DFT results

Formula	System	Theory	Remark	E − E(AbC AcB) [meV per unit cell]	Interlayer distance between facing atomic planes [angstrom]	Dipole potential step (upper vacuum relative to lower vacuum) [mV]
PtSSe/PtSe2 heterobilayer (PtSSe on top, S-Pt-Se from the bottom) with the top layer slid 5/6 of the long cell diagonal from AbC CbA stacking	heterostructure strained to a common lattice, labels start at the bottom plane, capital letters mark anions, AbC AcB stacking sits at 1/3	r2SCAN+rVV10	not checked against measurements	71.21	3.409	578.0
an antiparallel bilayer of CdCl2 on HfSe2 with its upper layer shifted 5/6 of the cell's long diagonal from AbC CbA stacking	sites lettered from the bottom, anions in capitals, strained to a common lattice, AbC AcB is at 1/3	r2SCAN+rVV10	not checked against measurements	42.82	3.471	58.8